Computed values

compound	space group	method	remark	average electron effective mass [m_0]
Cu2ZnTiS4	Pmn21	PBEsol	doubtful	1.52